crystal, symmetry, method, elastic Debye temperature [K]
PbCdSn2S4, "C2/m, No. 12", PET-MAD-S 1.6 (machine-learned potential), 220.7
Sr2Pt2Sn, C2/c, DFT-PBEsol, 213.1
TiVO4, "P2_1/m, No. 11", DFT-PBEsol, 411.2
Sr2AsCl, "R-3m, No. 166", DFT (LDA), 250.9
Cs2HfBr4ClI, "I4mm, No. 107", DFT-r2SCAN, 114.2
Zr6NbBi, Amm2, DFT-r2SCAN, 215.2
Ta2TiVFe2, C2/m, PET-OMat-S (machine-learned potential), 349.0
Cu12AlAg3, Immm, PET-OMAD-S (machine-learned potential), 316.4
Ta2WMn, "P4/mmm, No. 123", DFT-PBEsol, 326.8
TiTa2Nb2, C2/m, DFT-PBEsol, 255.1
Li2Sn3PbCl10, "P1, No. 1", MACE-MPA-0 (machine-learned potential), 123.2
Hf3Ni2Si4, C2/m, DFT-PBEsol, 421.7
Sr2Ni3, "Cmce, No. 64", DFT-PBEsol, 269.1
YSc3Al4O12, Pm, DFT-HSE06, 824.9
Sr2CaLaTe4, "P2/m, No. 10", PET-OMAD-S (machine-learned potential), 202.6
YCu2Si2, "Fmmm, No. 69", DFT-r2SCAN, 491.6